otherwise H-covered Si(110), gain peak (mostly the antisymmetric stretch of H bonded to two Si) in the infrared difference spectrum (after less before, reacting groups only, field normal to the surface, 20 cm-1 line width) of the step Si2H5* → SiH* + SiH4(g) (at two bonded surface atoms (Si-Si2H5 and Si-H)), 1.3 nm² cell by r²SCAN+rVV10 (remark: not checked against measurements; this method's intensities are noisy on Si and Ge, and weak ones by twofold or more; the product may have lower forms) → IR intensity gain per cell, expressed as a single line of equal peak height 15 km/mol
α-cristobalite SiO₂(101) with a single-silanol density of 4.9 nm⁻², gain peak (mostly the bend of CH bonded to two C) in the infrared difference spectrum (after less before, reacting groups only, field normal to the surface, 20 cm-1 line width) of the step O-H* + SiPh(OMe)3 → O-SiPh(OMe)2* + MeOH, 1.6 nm² surface cell by r²SCAN+rVV10 (remark: not checked against measurements; the product may have lower forms) → IR intensity gain per cell, expressed as a single line of equal peak height 7.3 km/mol
hydroxylated (1̄11)-oriented monoclinic HfO₂ surface with 2.3 × 10¹⁴ terminal and 2.3 × 10¹⁴ bridging OH per cm², gain peak (mostly the symmetric C-H stretch of CH3 bonded to N; the lower in wavenumber of 2 such) in the infrared difference spectrum (after less before, reacting groups only, field normal to the surface, 20 cm-1 line width) of the step O-H* + SiMe2(NMe2)2 → O-SiMe2(NMe2)* + HNMe2, 1.3 nm² surface cell by r²SCAN+rVV10 (remark: not checked against measurements; the product may have lower forms) → IR intensity gain per cell, expressed as a single line of equal peak height 25 km/mol
clean AlN(10-10), gain peak (mostly the wag of NH2 bonded to Al and N) in the infrared difference spectrum (after less before, reacting groups only, field normal to the surface, 20 cm-1 line width) of the step N2H4(g) → N2H3* + H* (at two bonded surface atoms (bare Al and bare N)), 1.2 nm² surface cell by r²SCAN+rVV10 (remark: not checked against measurements; the product may have lower forms) → IR intensity gain per cell, expressed as a single line of equal peak height 31 km/mol
Ge(110) with adsorbed H covering the rest of the surface, gain peak (mostly the Si-H stretch of SiH2 bonded to Ge and Si) in the infrared difference spectrum (after less before, reacting groups only, field normal to the surface, 20 cm-1 line width) of the step Si2H6(g) → Si2H5* + H* (at two bonded surface atoms (bare Ge and bare Ge)), 1.4 nm² surface cell by r²SCAN+rVV10 (remark: not checked against measurements; this method's intensities are noisy on Si and Ge, and weak ones by twofold or more; the product may have lower forms) → IR intensity gain per cell, expressed as a single line of equal peak height 7.4 km/mol
β-phase Si₃N₄ (0001) surface with areal densities of 6.0 NH₂/nm² and 6.0 NH/nm², gain peak (mostly the twist of NH2 bonded to two Si; the higher in wavenumber of 2 such) in the infrared difference spectrum (after less before, reacting groups only, field normal to the surface, 20 cm-1 line width) of the step N-MoF5* + NH3 → N-MoF4(NH2)* + HF (earlier: MoF6 binds at N-H and loses F as HF; one surface proton had also moved), 1.5 nm² surface cell by r²SCAN+rVV10 (remark: not checked against measurements; the product may have lower forms) → IR intensity gain per cell, expressed as a single line of equal peak height 41 km/mol
surface-hydroxylated α-Al₂O₃(0001) with bridge-bonded OH at an areal density of 15.3 nm⁻², gain peak (mostly the antisymmetric C-H stretch of CH3 bonded to Si; the higher in wavenumber of 2 such) in the infrared difference spectrum (after less before, reacting groups only, field normal to the surface, 20 cm-1 line width) of the step O-H* + SiMe2(NMe2)2 → O-SiMe2(NMe2)* + HNMe2, 1.4 nm² surface cell by r²SCAN+rVV10 (remark: not checked against measurements; the product may have lower forms) → IR intensity gain per cell, expressed as a single line of equal peak height 2.8 km/mol